Task: estimate the r2SCAN on HSE06 geometries result for a Ti monovacancy (V_{Ti}) in anatase TiO2 (charge -1, spin 1/2, about Cs symmetry, nucleus: Ti with 6 O at 1.80 to 2.23 Å, 3.18 Å from the atom with the most spin) (remark: this charge is never the stable one; the state is in doubt).
Answer: e²qQ/h of ⁴⁷Ti 33.1 MHz and Voronoi atomic spin population ρ -0.005 electrons

Q: What does r2SCAN on HSE06 geometries give for a Ti monovacancy (V_{Ti}) in tetragonal SrTiO3 (I4/mcm) (charge -3, spin 1/2, about C1 symmetry, nucleus: Ti with 6 O at 1.85 to 2.07 Å, 3.94 Å from the atom with the most spin) (remark: this charge is never the stable one; some of the distortion may be the host's own)?
A: The e²qQ/h of ⁴⁷Ti is -8.13 MHz and the Voronoi atomic spin population ρ is -0.007 electrons.

Q: What does r2SCAN on HSE06 geometries give for a pair made of a Si monovacancy and substitutional Ti on the Si site (V_{Si}–Ti_{Si}) in 4H-SiC (4H polytype, charge -2, spin 1, on the hexagonal site of Si and the quasi-cubic site of Si, about Cs symmetry, nucleus: Ti with 4 C at 1.85 to 2.10 Å, part of the defect, 4.4 Å from the atom with the most spin) (remark: not checked against measurements)?
A: The e²qQ/h of ⁴⁷Ti is -37.4 MHz.

Q: What does HSE give for Ti on Si's site in β-Si3N4 (P63/m) (charge -1, spin 1/2, about Cs symmetry, nucleus: Ti with 4 N at 1.93 to 1.99 Å, part of the defect and with the most spin) (remark: not checked against measurements)?
A: The e²qQ/h of ⁴⁷Ti is 35.6 MHz and the electric field gradient asymmetry parameter is 0.79.

Q: What does DD-PBE0 on HSE06 geometries give for a pair made of a Ga monovacancy and substitutional Ti on the Ga site (V_{Ga}–Ti_{Ga}) in β-Ga2O3 (C2/m) (charge 0, spin 1, on the Ga site with 4 O at a mean 1.84 Å and the Ga site with 4 O at a mean 1.84 Å, about C2h symmetry, nucleus: Ti with 6 O at 1.96 to 1.97 Å, part of the defect, 3.71 Å from the atom with the most spin) (remark: not checked against measurements; the sign means little, as η is near 1)?
A: The e²qQ/h of ⁴⁷Ti is -19.8 MHz.

Q: What does PBEsol on HSE06 geometries give for substitutional Ti (Ti_{C}) in C (Fd-3m) (charge -1, spin 1/2, about D2d symmetry, nucleus: Ti with 12 C at 1.85 to 2.58 Å, part of the defect and with the most spin) (remark: not checked against measurements)?
A: The e²qQ/h of ⁴⁷Ti is 21.3 MHz.

Q: What does HSE give for substitutional Ti on the Hf site (Ti_{Hf}) in HfZrO4 (Pc) (polar orthorhombic phase, Hf and Zr in alternate (001) planes, charge +1, spin 1/2, about C1 symmetry, nucleus: Ti with 7 O at 1.89 to 2.30 Å, part of the defect, 2.14 Å from the atom with the most spin) (remark: not checked against measurements; a lower, rearranged state exists)?
A: The e²qQ/h of ⁴⁷Ti is 32.8 MHz and the electric field gradient asymmetry parameter is 0.70.

Q: What does r2SCAN on HSE06 geometries give for Ti on Zr's site in monoclinic ZrO2 (P21/c) (charge -2, spin 1, about C1 symmetry, nucleus: Ti with 7 O at 2.15 to 2.35 Å, part of the defect and with the most spin) (remark: not checked against measurements)?
A: The e²qQ/h of ⁴⁷Ti is -18.8 MHz.

Q: What does PBEsol on HSE06 geometries give for interstitial Ti in monoclinic HfO2 (P21/c) (charge +3, spin 1/2, about C1 symmetry, nucleus: Ti with 6 O at 1.89 to 2.67 Å and 2 Hf at 2.57 to 2.69 Å, part of the defect and with the most spin) (remark: not checked against measurements)?
A: The e²qQ/h of ⁴⁷Ti is 97.2 MHz.

Task: estimate the DD-PBE0 on HSE06 geometries result for substitutional Ti on the Ga site (Ti_{Ga}) in GaN (charge 0, spin 1/2, about Cs symmetry, nucleus: Ti with 4 N at 1.99 to 2.04 Å, part of the defect and with the most spin) (remark: not checked against measurements).
Answer: e²qQ/h of ⁴⁷Ti 44.0 MHz

Task: estimate the HSE result for substitutional Ti on the Si site (Ti_{Si}) in sinoite (Si2N2O) (charge -1, spin 1/2, about C1 symmetry, nucleus: Ti with 1 O at 1.84 Å and 3 N at 1.95 to 1.97 Å, part of the defect and with the most spin) (remark: not checked against measurements).
Answer: e²qQ/h of ⁴⁷Ti 36.8 MHz and electric field gradient asymmetry parameter 0.63